According to r2SCAN meta-GGA, Rh₃Sc₂Ca [P4/mmm, No. 123] has a mean Bader basin volume (Ca) of 12.7 Å³, a mean Bader basin volume (Sc) of 10.1 Å³ and a mean Bader basin volume (Rh) of 24.1 Å³.

At the r2SCAN+rVV10 shifted to the HSE06 gap level, CrLa₆Ge₂Se₁₄ [P1, No. 1] shows a refractive index at long wavelengths of 2.68, an electronic permittivity of 7.19, a refractive index at 589 nm of 2.77, a birefringence at long wavelengths of 0.041, a birefringence at 589 nm of 0.198 and an onset of direct absorption at 1 per μm of 1.63 eV.

At the HSE06 hybrid DFT level, BePH [C2/m, No. 12] shows a calculated least direct gap of 2.34 eV and a calculated band gap with spin-orbit coupling of 2.27 eV.

According to r2SCAN meta-GGA, Al₂Ca₃ [C2/c, No. 15] has a permittivity at 633 nm (ε1) of -9.1 and a permittivity at 633 nm (ε2) of 13.

At the r2SCAN meta-GGA level, LaY14In [Amm2] shows a net magnetic moment of 0.1 μB/atom.

According to r2SCAN meta-GGA, Ga₄NiSr [Cmcm, No. 63] has a shear modulus of 44.6 GPa, a Young's modulus of 109 GPa, a Poisson ratio of 0.23, a density of 6.39 g/cm³, a hydrostatic bulk modulus of 66.1 GPa and a universal anisotropy index of 0.22.

According to HSE06 hybrid DFT, BiPr₃Cs₄S₈ [R3̄m, No. 166] (remark: 4f levels left out) has a calculated band gap of 2.9 eV.

According to r2SCAN meta-GGA, Hf2Ni4GaAl [P-3m1] has an interband ε2 (3 eV) of 16 and an interband ε2 (5 eV) of 9.4.